Computed values

layered hexagonal (held flat) Al0.67Sc0.33N with In on 2.08% of the cation sites, stress-free, one quasi-random Al31Sc16InN48 cell / r2SCAN+rVV10 / ECN of N 4.6 / d_mean(N), bond length 2.018 Å
zinc blende Al0.75Sc0.25N with Gd on 16.7% of the cation sites, stress-free, one quasi-random Al28Sc12Gd8N48 cell / r2SCAN+rVV10 / ECN of N 3.6 / d_mean(N), bond length 1.981 Å
layered hexagonal (held flat) AlN with Mg on 25% of the cation sites and Ti on 25% of the cation sites, stress-free, one quasi-random Al24Mg12Ti12N48 cell / r2SCAN+rVV10 / ECN of N 4.6 / d_mean(N), bond length 1.993 Å
beryllium- and germanium-codoped wurtzite AlN, with 12.5% and 12.5% of cation sites occupied, respectively, zero stress, one Al36Be6Ge6N48 special quasirandom structure (SQS) / r2SCAN+rVV10 / ECN of N 4.0 / d_mean(N), bond length 1.872 Å
zinc- and germanium-codoped wurtzite AlN, with 4.17% and 4.17% of cation sites occupied, respectively, zero stress, one Al44Zn2Ge2N48 special quasirandom structure (SQS) / r2SCAN+rVV10 / ECN of N 4.0 / d_mean(N), bond length 1.891 Å
wurtzite GaN with Zn on 16.7% of the cation sites and Hf on 16.7% of the cation sites, (0001) film at +2% biaxial strain, one quasi-random Ga32Zn8Hf8N48 cell / r2SCAN+rVV10 / ECN of N 3.9 / d_mean(N), bond length 1.996 Å
B1-phase AlN with Li occupying 16.7% and V occupying 16.7% of cation sites, zero stress, one Al32Li8V8N48 special quasirandom structure (SQS) / r2SCAN+rVV10 / ECN of N 5.6 / d_mean(N), bond length 2.010 Å
rock salt Ga0.75Sc0.25N with Gd on 2.08% of the cation sites, stress-free, one quasi-random Ga35Sc12GdN48 cell / r2SCAN+rVV10 / ECN of N 5.9 / d_mean(N), bond length 2.146 Å
zinc-blende phase of Al0.67Sc0.33N in which beryllium substitutes for 2.08% of the cations and oxygen for 2.08% of the anions, zero stress, one Al31Sc16BeN47O special quasirandom structure (SQS) / r2SCAN+rVV10 / ECN of N 3.8 / d_mean(N), bond length 1.942 Å / ECN of O 2.7 / d_mean(O), bond length 1.870 Å
Ca-Ta co-doped h-BN-like GaN (16.7% Ca, 8.33% Ta of cation sites), constrained to be planar, zero stress, one Ga36Ca8Ta4N48 special quasirandom structure (SQS) / r2SCAN+rVV10 / ECN of N 3.7 / d_mean(N), bond length 2.009 Å
wurtzite-structure Al0.67Sc0.33N with 8.33% of its cation sites occupied by Ga, (0001) film, ε_xx = ε_yy = -2%, single SQS cell (Al28Sc16Ga4N48) / r2SCAN+rVV10 / ECN of N 3.8 / d_mean(N), bond length 1.936 Å
zinc blende GaN with Mg on 4.17% of the cation sites and Si on 4.17% of the cation sites, stress-free, one quasi-random Ga44Mg2Si2N48 cell / r2SCAN+rVV10 / ECN of N 3.9 / d_mean(N), bond length 1.935 Å